First-principles data

RPBE on rescaled r²SCAN geometries gives a free-standing 1.14 nm thick (001) film of TaP (space group I41md) (8 atomic layers, unlike faces with the top one Ta-terminated, with 9 F atoms/nm² adsorbed in an ordered layer on the top face, 300 K, current along the less conductive in-plane <100> axis) (remark: not checked against measurements; for the clean film: functionals differ widely on its moments) a G_bal/G_bal,clean along the same crystal direction of 0.550. PBEsol + non-self-consistent spin-orbit coupling on rescaled r²SCAN geometries predicts that an unsupported 0.69-nm-thick nanosheet with (100) faces, made of tetragonal NbAs (niobium arsenide) (space group I4_1md, #109) (thickness: 4 atomic layers, top-side adsorbate: ordered Cl at 2.4 atoms/nm², temperature: 300 K, transport direction: [001]) (remark: not checked against measurements; a slightly lower magnetic state may exist; for the clean film: a slightly lower magnetic state may exist) has a G_bal/G_bal,clean along the same crystal direction of 0.772.